{"formula": "Ca1 Ir1", "sg": "Pm-3m, cubic", "xc": "PBE", "net spin moment [μB/atom]": 0.00}